Simulation summary

- bilayer heterojunction with a HfS₂ top layer and a polar CuGaP₂Se₆ bottom layer, √3×√3/1×1 supercell, twist angle 30°, polar layer strained to match, its polarization pointing away from HfS₂, which is on its Cu-free side: HSE06-D3(BJ) on r²SCAN+rVV10 geometries (remark: not checked against measurements) voltage of the top-side vacuum with respect to the bottom-side vacuum -0.387 V